LAK + Landauer transport gives C at the Σ3 (112)[1-10] symmetric tilt grain boundary (coherent twin) in bcc Mo (interstitial, 1.37 solute atoms per nm²) (remark: the same calculation in r2SCAN missed its lab check on pure metals' clean boundaries; may not be converged) an added area-specific resistance vs. the undoped boundary of 0.070 fΩ m², a resistance–area product (RA) of 0.736 fΩ m², an average reflection probability R of 45.9 % and a ballistic Landauer conductance per unit area of 0.6237 ×10¹⁵ S/m².